The initial uptake of tricarbonyl(trimethylenemethane)ruthenium after the inhibitor (dimethylamino)trimethylsilane (100 Pa; a layer with a one-molecule gap in each cell wherever it stays) on bare Ru(0001) versus amorphous Si2N2O with 1.7 NH2, 3.4 OH and 3.4 NH per nm² (precursor at 10 Pa) was studied in transition-state theory on r²SCAN+rVV10 (no better than guessing on published processes) (remark: this method missed its lab check on sticking probabilities; first steps on ideal surfaces, not a film's selectivity; one patch of a glass that a learned potential made; the slab has a lower form; this approach missed its lab check on selectivity; uptake on Ru(0001) may be too high; uptake on Si2N2O may be too low), where its log10 of the Ru(0001)/Si2N2O uptake rate ratio at 150 °C equals 20.1, its log10 of the Ru(0001)/Si2N2O uptake rate ratio at 250 °C equals 17.0 and its log10 of the Ru(0001)/Si2N2O uptake rate ratio at 350 °C equals 14.9.